Computed values

When RbLi2BiBr3Cl3 in P1 (+0.5% equibiaxial strain in (100)) is calculated with r2SCAN, the lowest zone-center optical phonon frequency (negative if imaginary) is 37.40 cm⁻¹, the mean electronic dielectric constant ε∞ is 2.915 and the isotropically averaged refractive index n(λ → ∞) is 1.707. When Sr3Sn2O7 in Cmmm is calculated with r2SCAN, the lowest zone-center optical phonon frequency (negative if imaginary) is -28.83 cm⁻¹, the mean electronic dielectric constant ε∞ is 3.769 and the isotropically averaged refractive index n(λ → ∞) is 1.941. We ran HISS+SOC on ordered Ba0.5Sr0.5TeO4 in R-3 and found that its lowest zone-center optical phonon frequency (negative if imaginary) is -46.28 cm⁻¹. We ran PBEsol on ordered Ga0.6In0.4Bi in I-4m2 (+0.8% equibiaxial strain in (100)) and found that its lowest zone-center optical phonon frequency (negative if imaginary) is 23.86 cm⁻¹. When AlBrI2 in Cm is calculated with HSE06+D3, the lowest zone-center optical phonon frequency (negative if imaginary) is 29.16 cm⁻¹. When In3Al2P3As2 in R3m is calculated with GFN1-xTB (tight binding), the lowest zone-center optical phonon frequency (negative if imaginary) is 22.74 cm⁻¹. We ran r2SCAN on YBaCuFeO5 in P4mm (uniaxial strain ε = -1% along [001]) (remark: not the ground state) and found that its lowest zone-center optical phonon frequency (negative if imaginary) is 91.49 cm⁻¹. We ran PBEsol on LiCa4P3N6 in Im-3m and found that its lowest zone-center optical phonon frequency (negative if imaginary) is -596.7 cm⁻¹.